DFT results

formula & space group & system & theory & remark & result \\
\hline
AuLa2Sb4 & P-4m2 & Sn substituting for Sb (Sn_Sb) (site 2 of 3), 12.5% Sn doping & vdW-DF-C09 & doubtful & density of electronic states g(E) within roughly 0.4 eV on either side of the Fermi level 0.456 states/eV per atom \\
Ag2Mg4PdSn & R-3m & - & r²SCAN+rVV10 & - & density of electronic states g(E) within roughly 0.4 eV on either side of the Fermi level 0.263 states/eV per atom \\
Ir7Nb & Fm-3m & - & rVV10 & - & density of electronic states g(E) within roughly 0.4 eV on either side of the Fermi level 0.755 states/eV per atom \\
Mn3P4Ru3Zn & P-6m2 & Se substituting for P (Se_P) (9-fold site), sublattice concentration 1/12 & r²SCAN+rVV10 & - & density of electronic states g(E) within roughly 0.4 eV on either side of the Fermi level 0.454 states/eV per atom; spin polarisation near the Fermi level -14.21 %; total spin magnetic moment of the cell 26.57 μB; highest spin moment of any atom 3.151 μB \\
Mg2Sn5 & P4/mbm & - & WC & doubtful & density of electronic states g(E) within roughly 0.4 eV on either side of the Fermi level 0.455 states/eV per atom \\
ordered Ta0.75Nb0.25Au2 & Immm & - & hybrid DFT (HSE06) & - & density of electronic states g(E) within roughly 0.4 eV on either side of the Fermi level 0.238 states/eV per atom; mixing energy relative to NbAu2 and TaAu2 in the P6/mmm structure -2.567 meV atom⁻¹ \\
ordered Hf0.6Ti0.4C & C2/m & Ta substituting for Ti (Ta_Ti), sublattice concentration 1/6 & OFR2 & - & density of electronic states g(E) within roughly 0.4 eV on either side of the Fermi level 0.159 states/eV per atom \\
BiGa2Sb & I-42d & - & DFT (r2SCAN) & - & density of electronic states g(E) within roughly 0.4 eV on either side of the Fermi level 0.042 states/eV per atom \\